Ga2CdTe2Se2 (C2); PET-OMat-S (machine-learned potential) (remark: without LO-TO splitting); ω_max(Γ): 224 cm⁻¹
TaZrSi (Fmmm); GGA-PBEsol; Hill-averaged Poisson ratio: 0.228; longitudinal acoustic velocity (polycrystalline average): 5.843 km/s; shear sound speed (polycrystalline): 3.470 km/s; Debye temperature derived from elastic moduli: 444.3 K
AgGaCl3Br (P1), -1% uniaxial strain along [100]; HSE (remark: without LO-TO splitting); ω_max(Γ): 361 cm⁻¹
ScRb2Cl5 (P4/mmm), keeping the Cs2ScCl5 lattice; N12-SX; calculated Eg^dir: 5.071 eV
CaAuRuSi2 (I-4m2); RPA@r2SCAN; heat of formation: -0.5 eV atom⁻¹
Al2Cu2Ag (Cm); DFT-LDA; average DOS within approximately ±0.2 eV of the Fermi level: 0.188 states/eV per atom
HfZrCSe (P-6m2); PET-OMAD-S (machine-learned potential); heat of formation: -1.3 eV atom⁻¹
MnPd5 (Cmmm); mBEEF; magnetization M: 1.0 μB/atom